First-principles data

Formula & Space group & Case & Method & Result & experiment \\
\hline
MoTeO$_5$ & P2$_1$ & nonmagnetic calculation & r2SCAN+rVV10 & average volume per atom 14.6 Å³/atom & - \\
trirutile-type lithium hexafluorogermanate & - & - & r2SCAN, of the electrons alone, at long wavelengths & optical index n 1.434; birefringence 0.013 & - \\
intermetallic LiCa & Pm-3m & - & anisotropic Eliashberg theory in PBEsol & superconducting critical temperature T$_c$ (anisotropic Migdal–Eliashberg) 0.0 K & - \\
sodium lithium hydride (NaLi$_2$H$_3$) & C2/m & - & r2SCAN & average volume per atom 10.0 Å³/atom & - \\
K2TeI2Cl4 & C2/m & - & r2SCAN+rVV10 & calculated density 3.35 g/cm³; signed distance to the hull of all other phases (positive above) 22 meV atom⁻¹; atomization energy per atom 2.67 eV atom⁻¹ & - \\
mercuric iodide & P6$_3$mc & - & r2SCAN+rVV10 & theoretical min. direct gap 0.71 eV & HgI2 (tetragonal (red), P42/nmc): band gap 2.1 eV (single crystal) \\
Ca$_6$La$_6$O$_{27}$B$_8$ & Cm & - & DD-r2SCANH with spin-orbit coupling & E$_g$^dir − E$_g$ (DD-r2SCANH) 0.00 eV & - \\
Ga$_3$BO$_6$ & Pna2$_1$ & - & r2SCAN & calculated density 5.50 g/cm³; signed distance to the hull of all other phases (positive above) 93 meV atom⁻¹; atomization energy per atom 5.30 eV atom⁻¹ & - \\